Simulation summary

According to r2SCAN, an O atom (bonded to 2 In, 1 Ga and 1 Zn; to 1 In, 1 Ga and 1 Zn without the defect; 3.80 Å from the defect) at interstitial H (charge -1; as a hydroxyl; nearest metals Zn at 2.4 Å, In at 2.6 Å, In at 2.7 Å, Ga at 2.9 Å and Zn at 2.9 Å) in amorphous In-Ga-Zn oxide (In:Ga:Zn = 1:1:2) (remark: not checked against measurements; a learned potential made the glass; it may ionize in a larger cell; metals trap two of the electrons, and in HSE06 such forms are almost never as stable as charge +1; includes a lasting rearrangement of the glass; without the cell's charged background, about 0.2 eV higher per unit of positive charge; with the core hole its sign may differ) has an initial-state O 1s binding-energy shift (relative to its element's mean in the defect-free film) of 0.01 eV and an initial-state O 1s binding-energy shift (relative to the same atom without the defect) of 0.10 eV.